{"compound": "ZnGaInO4", "space_group": "P2/m", "system": "complex formed by a zinc-on-gallium antisite defect and aluminum at the gallium position, Ga and Zn ordered in rows, charge 0, spin 1/2, about Cs symmetry, nucleus: Zn with 4 O at 1.94 to 1.99 Å, part of the defect, 2.54 Å from the atom with the most spin", "method": "DD-PBE0 on HSE06 geometries", "remark": "the isotropic part lacks core polarization", "isotropic ⁶⁷Zn hyperfine coupling a [MHz]": -18.1, "axial ⁶⁷Zn hyperfine coupling b (A∥ = a + 2b) [MHz]": 1.80}
{"compound": "ZnO", "system": "nickel at the zinc position, charge +1, spin 3/2, about C3v symmetry, nucleus: Zn with 4 O at 1.95 to 2.03 Å, 3.25 Å from the atom with the most spin, mean of 6 alike", "method": "HSE", "remark": "the isotropic part lacks core polarization", "isotropic ⁶⁷Zn hyperfine coupling a [MHz]": -0.88, "axial ⁶⁷Zn hyperfine coupling b (A∥ = a + 2b) [MHz]": 0.24}